LiMo$_{2}$N$_{3}$ [P6$_{3}$/mmc]
functional: DFT-r2SCAN
calculated band gap: 0.00 eV

BaMg$_{2}$FeH$_{8}$ [P$\bar{3}$m1]
functional: DFT-HSE06
calculated band gap: 3.52 eV